{"compound": "copper", "space_group": "No. 225", "system": "solute W on the (100) surface, substitutional W on a step-edge Cu site of unreconstructed vicinal (9 -1 1), 11.4 Å wide terraces, one W every 7.6 Å along the [011] step direction", "method": "RPBE on rescaled PBEsol geometries", "remark": "relaxed with another moment than this method's", "magnetic moment of W [μB]": 1.8}